Simulation summary

Task: estimate the DFT (PBEsol) result for Si-site Sb (site 3 of 3) in Co2Ni3Si10 (I4/mmm, tetragonal) (with 10% antimony).
Answer: density of states within about 0.4 eV of the Fermi level 0.291 states/eV per atom

Task: estimate the hybrid DFT (HSE06) result for C-site O in Nb2GaC MAX phase (substituted fraction x = 1/8).
Answer: density of states within about 0.4 eV of the Fermi level 0.340 states/eV per atom

Task: estimate the TASK result for Ta-site Cu in 2H-TaSe2 (substituted fraction x = 1/8).
Answer: density of states within about 0.4 eV of the Fermi level 0.418 states/eV per atom

Q: What does r2SCAN+SOC give for Au-site Zn in Pt9AuCu2 (P4/mmm, tetragonal) (substituted fraction x = 1/4)?
A: The density of states within about 0.4 eV of the Fermi level is 0.835 states/eV per atom.

Task: estimate the rev-vdW-DF2 result for a neutral Ge vacancy (5-fold site) in Sr2Mg4SnGe3 (P-4m2, tetragonal) (cell size N_atoms = 30).
Answer: density of states within about 0.4 eV of the Fermi level 0.245 states/eV per atom

Q: What does DFT (r2SCAN) give for UReB4 (Cmmm)?
A: The density of states within about 0.4 eV of the Fermi level is 0.632 states/eV per atom.

Task: estimate the DFT (PBEsol) result for Ta3Nb2CrC6 (P3m1).
Answer: density of states within about 0.4 eV of the Fermi level 0.406 states/eV per atom, spin polarisation near the Fermi level 15.86 % and largest spin moment on one atom 1.575 μB

Q: What does BEEF-vdW give for a neutral Pu vacancy (15-fold site) in PuB2C (R-3m) (24-atom cell)?
A: The density of states within about 0.4 eV of the Fermi level is 1.118 states/eV per atom, the spin polarisation near the Fermi level is 75.88 %, the net spin moment of the cell is 22.52 μB and the largest spin moment on one atom is 4.769 μB.

Task: estimate the DFT (r2SCAN) result for InGa4P2N2Sb (Cm, monoclinic) (remark: doubtful).
Answer: density of states within about 0.4 eV of the Fermi level 0.092 states/eV per atom

Task: estimate the DFT (r2SCAN) result for Nb3TaVN5 (Cm, monoclinic).
Answer: density of states within about 0.4 eV of the Fermi level 0.148 states/eV per atom and energy of mixing from Nb3V2N5 and Nb3Ta2N5 in the Cm structure 8.432 meV/atom

Task: estimate the DFT (PBEsol) result for W substituting for Ta in TaFeRhZn (F-43m) (1 in 8).
Answer: density of states within about 0.4 eV of the Fermi level 0.450 states/eV per atom

Task: estimate the HISS result for La2Pd3AlSi4 (P-4m2, tetragonal).
Answer: density of states within about 0.4 eV of the Fermi level 0.263 states/eV per atom

Task: estimate the DFT (PBEsol) result for Ir-site Co in CrFe4Ir (F-43m, cubic) (substituted fraction x = 1/4) (remark: doubtful).
Answer: density of states within about 0.4 eV of the Fermi level 0.955 states/eV per atom, spin polarisation near the Fermi level 3.50 %, net spin moment of the cell 22.04 μB and largest spin moment on one atom 2.054 μB

Task: estimate the DFT (r2SCAN) result for In substituting for V in B2 VRu (Pm-3m) (25% In).
Answer: density of states within about 0.4 eV of the Fermi level 0.702 states/eV per atom, spin polarisation near the Fermi level 64.40 %, net spin moment of the cell 1.823 μB and largest spin moment on one atom 0.905 μB

Task: estimate the rVV10 result for P substituting for S (site 1 of 7) in Ta2Sn2S7Se (P3m1) (1 in 28).
Answer: density of states within about 0.4 eV of the Fermi level 0.363 states/eV per atom

Task: estimate the DFT (PBEsol) result for a neutral Te vacancy (next to 3 Ba and 3 La) in Ba4La3YTe8 (R-3m, rhombohedral) (cell size N_atoms = 32).
Answer: density of states within about 0.4 eV of the Fermi level 0.597 states/eV per atom